Computed values

Formula; Symmetry; Theory; Result
NbW14Mo; Cmmm; r²SCAN; "bare conduction-electron plasma energy Ep 7.13 eV; lowest plasmon excitation energy 15.71 eV; solar absorptance of an opaque sample 38 %; daylight transmittance of a 10 nm film 17 %; width of the hyperbolic region 0.00 eV; mean imaginary part of the interband dielectric function from 800 to 2500 nm 23"
SrIn4Ga2; Cmmm, no. 65; r²SCAN; "bare conduction-electron plasma energy Ep 5.87 eV; minimum unscreened plasma energy over polarizations 5.46 eV; lowest plasmon excitation energy 11.42 eV; plasmonic figure of merit −ε′/ε″ at 633 nm 0.78; solar absorptance of an opaque sample 24 %; daylight transmittance of a 10 nm film 16 %"